First-principles data

W-for-Al substitution at the coincidence-type interphase boundary between (111)-oriented Al3Sc and (0001)-oriented Ru, substitutional solute on the most compressed Al site, one solute atom per 0.87 nm² of interface, 3:13 surface-cell coincidence, in-plane rotation of 16.1°, in-plane strains of 2.7% and 2.7% in Ru by r2SCAN (remark: not checked against measurements; an idealized interface, with no sites tried inside the Ru) -> ΔE_seg from a substitutional site in bulk Al3Sc (negative = attractive) 0.18 eV
Co substituting for Al at the Σ5 (310)[001] symmetric tilt grain boundary in L12 Al3Sc, substituting for Al 1.8 Å from the boundary plane, one solute atom per 1.06 nm² by r2SCAN (remark: not checked against measurements) -> ΔE_seg from a substitutional site in bulk Al3Sc (negative = attractive) -0.26 eV
Sc-for-Al substitution at the Al3Sc(111)‖w-AlN(000-1) (N-terminated) coincidence interface, 1.16 nm² per antisite atom, 4:13 surface unit cells, rotation angle 13.9°, misfit strains of 3.2% and 3.2% taken up by AlN by RPBE (remark: not checked against measurements; an idealized interface, with no sites tried inside the AlN) -> min E_seg vs. substitutional solute in bulk Al3Sc (E_seg < 0: segregation favored) -1.37 eV